Calculated properties

## rhombohedral Nb3Mo3Pt2 (space group R32)
r²SCAN results
density of states within about 0.2 eV of the Fermi level: 1.045 states/eV per atom

## rhombohedral GaIn4As3P2 (space group R3m), pressurized to 1 GPa
r²SCAN results
volume: 25.9 Å³/atom

## rhombohedral ScTl2InCl6 (space group R3), uniaxially strained by -1.5% along [1-100]
GGA-PBEsol results
lowest optical phonon at the zone centre (negative if imaginary): 32.25 cm⁻¹
mean electronic relative permittivity: 4.092
long-wavelength refractive index (mean over directions): 2.023

## rhombohedral AgInSe2 (space group R-3m), under biaxial strain of +0.75% in the (11-20) plane
MACE-MPA-0 (machine-learned potential) results
energy relative to the unstrained cell: 0.704 meV/atom
mean in-plane stress, positive in tension: 0.645 GPa

## orthorhombic ordered In0.2Al0.8Sb (space group Imm2)
r2SCAN+SOC results
hole mass (harmonic mean over directions): 0.172 m_e

## orthorhombic TaSi2 (space group Fddd), +4.5% [100]/[001] shear strain
SevenNet-0 (machine-learned potential) results
energy relative to the unstrained cell: 5.676 meV/atom
shear stress: 2.741 GPa

## cubic LiScNiSi (space group F-43m)
GGA-PBEsol results
lowest optical phonon at the zone centre (negative if imaginary): 216.5 cm⁻¹
birefringence (extraordinary less ordinary index): 0.000

## LiSc2TaO6 (space group R3)
HSE results
formation energy: -3.24 eV/atom